Calculated properties

FePt4 (100) (I4/m), 6.1 Å slab | DFT-r2SCAN | near-Fermi-level density of states (DOS, window half-width ≈ 0.2 eV): 0.906 states/eV per atom | spin polarization near the Fermi level: -4.10 % | max. atomic spin moment ms: 3.606 Bohr magnetons
Fe5Pd7 (C2/m), (100) surface, 19.8 Å film | DFT-r2SCAN | near-Fermi-level density of states (DOS, window half-width ≈ 0.2 eV): 0.649 states/eV per atom | spin polarization near the Fermi level: -59.96 % | max. atomic spin moment ms: 3.474 Bohr magnetons
Rb2LaOsO6 (Fm-3m) | DFT-HSE06 | near-Fermi-level density of states (DOS, window half-width ≈ 0.2 eV): 0.378 states/eV per atom
MnSi2, (001) film, about 15 Å thick, with Sn for the outermost Si | HSEsol | near-Fermi-level density of states (DOS, window half-width ≈ 0.2 eV): 0.289 states/eV per atom | spin polarization near the Fermi level: -62.04 % | max. atomic spin moment ms: 2.758 Bohr magnetons
Ca3Pd2Sn3 (010) (C2/m), 9.2 Å slab | AM05 | near-Fermi-level density of states (DOS, window half-width ≈ 0.2 eV): 0.521 states/eV per atom
HfFePtAl (F-43m) | DFT-PBEsol | near-Fermi-level density of states (DOS, window half-width ≈ 0.2 eV): 0.340 states/eV per atom | mean Fermi speed: 4.423 10⁵ m/s | spin polarization near the Fermi level: 88.31 % | isotropic shear modulus μ (Hill approximation): 63.59 GPa | Young's modulus (Voigt–Reuss–Hill average): 171.9 GPa | C11: 247.4 GPa
TiNb2Ru3 (P-3m1), (10-10) surface, 15.2 Å film | HISS (remark: doubtful: the cells may differ in a second way, such as a distortion that only some of them made, so their differences needn't come from the stated change) | near-Fermi-level density of states (DOS, window half-width ≈ 0.2 eV): 0.528 states/eV per atom
Y5P4S (110) (I4/m), 12.5 Å slab | DFT (LDA) | near-Fermi-level density of states (DOS, window half-width ≈ 0.2 eV): 0.194 states/eV per atom
PdGa3Sn (010) (P2_1/m), 3.9 Å slab | DFT-HSE06 | near-Fermi-level density of states (DOS, window half-width ≈ 0.2 eV): 0.276 states/eV per atom
VW2GeSi5 (100) (Fmm2), 6.8 Å slab | DFT-r2SCAN | near-Fermi-level density of states (DOS, window half-width ≈ 0.2 eV): 0.349 states/eV per atom | spin polarization near the Fermi level: -35.88 % | max. atomic spin moment ms: 1.855 Bohr magnetons
Ta5Mo4 (I4/mmm) | DFT (LDA) | near-Fermi-level density of states (DOS, window half-width ≈ 0.2 eV): 0.696 states/eV per atom
ZrAuZn2 (F-43m), (110) surface, 11.4 Å film | r²SCAN+rVV10+SOC | near-Fermi-level density of states (DOS, window half-width ≈ 0.2 eV): 0.330 states/eV per atom
Hf2CoN2 (001) (I4/mmm), 11.6 Å slab | DFT-HSE06 | near-Fermi-level density of states (DOS, window half-width ≈ 0.2 eV): 0.215 states/eV per atom
Ba5Mg4Ga, (110)-oriented film, film thickness ~9 Å, {110}-oriented with respect to the parent cubic axes | DFT-PBEsol | near-Fermi-level density of states (DOS, window half-width ≈ 0.2 eV): 1.099 states/eV per atom
TiSTe (P2/m), 2D slab, 4 layers thick | r²SCAN+rVV10 | near-Fermi-level density of states (DOS, window half-width ≈ 0.2 eV): 0.265 states/eV per atom
PuRh3 (111) (Pm-3m), 4.5 Å slab | DFT (LDA) | near-Fermi-level density of states (DOS, window half-width ≈ 0.2 eV): 3.961 states/eV per atom